Computed values

When In₂GaAlO₆ (Cm) is calculated with revPBE+D3, the theoretical smallest direct gap is 1.827 eV.
We ran SevenNet-0 (machine-learned potential) on Nb₃CoPd₂Ge₃ (Amm2) (remark: without LO-TO splitting) and found that its highest Γ-point phonon frequency is 240 1/cm.
We ran DFT-PBEsol on CoCuAl (P3m1) and found that its volume per atom is 12.0 A^3/atom.
When FeTeS (Pmn2₁) (under +6.75% shear between [001] and [100]) is calculated with PET-OMat-S+D3(BJ) (machine-learned potential), the lowest zone-centre optic mode frequency (negative when imaginary) is 126.6 1/cm.
We ran DFT-PBEsol on a two-dimensional (2D) nanosheet of CrTe₂ (chromium ditelluride) (uniaxial strain of -1.6% parallel to the shortest primitive vector) and found that its theoretical VBM–CBM gap is 0.00 eV.
We ran DFT-PBEsol on Al₈PAs₆Sb (Pmm2) and found that its CBM effective mass is 0.23 m_e.
When Ge₂Si (Imm2) (at p = 4 GPa) is calculated with DFT-PBEsol, the volume per atom is 20.7 A^3/atom.
We ran DFT-r2SCAN on a two-dimensional (2D) nanosheet of GaSe (gallium monoselenide) (remark: without LO-TO splitting) and found that its highest Γ-point phonon frequency is 308 1/cm.
When CuAlCl4 (P-42c) (+0.5% uniaxial strain along [001]) is calculated with DFT-PBEsol, the static relative permittivity is 4.6.
When Mo₆InAs (Pm3̄) is calculated with AM05 (remark: doubtful: it includes the strain energy of another functional's geometry), the heat of formation is 0.07 eV per atom.
When Hg2STe (P3m1) (+0.5% biaxial strain in the (0001) plane) is calculated with PET-OMat-S (machine-learned potential), the lowest zone-centre optic mode frequency (negative when imaginary) is 18.11 1/cm.
We ran DFT-PBEsol on ScInN₂ (R3̄m) (biaxially strained by +1.6% in the (0001) plane) and found that its static relative permittivity is 50.2.
When HfVN2 (P4/mmm) is calculated with DFT-PBE, the net magnetization is 0.29 μB per atom.
When SnSiC2 (P-4m2) is calculated with revPBE, the theoretical smallest direct gap is 2.161 eV.
We ran GLLB-SC on Li₈HfO₆ (R3̄) and found that its hole conductivity effective mass (directional harmonic mean) is 1.591 m_e.
When Mo₆CoIr (Pm3̄) (biaxially strained by +0.75% in the (111) plane) is calculated with PET-OMat-S (machine-learned potential), the volume per atom is 15.1 A^3/atom.